Computed values

* monoclinic YIn$_{2}$SnSe$_{4}$ (space group P2/m), Sn$_{In}$ (q = 0) (site 1 of 2), 32 atoms per supercell, pure elements as reference: PET-OMAD-S (machine-learned potential) E$_{form}$ -0.10 eV
* CsK2OsO4 (space group I-4m2), Ir substituting for Os, 1 in 4: LDA N(E) within ~0.4 eV of E$_{F}$ 0.649 states/eV per atom, near-E$_{F}$ spin polarization 23.13 %, net spin magnetisation per cell 2.561 Bohr magnetons, max. atomic spin moment m$_{s}$ 0.470 Bohr magnetons
* CaZnGe (space group P31m), neutral Ca-on-Ge antisite (3-fold site), 27-atom cell: r2SCAN mean outward displacement of first-shell atoms from the defect site 0.212 Å, displacement d$_{max}$ of the most displaced host atom 0.278 Å
* trigonal HfZr$_{3}$STe$_{7}$ (space group P3m1), V$_{Zr}$ (q = 0) (site 2 of 3), 48 atoms per supercell: rVV10 N(E) within ~0.4 eV of E$_{F}$ 0.384 states/eV per atom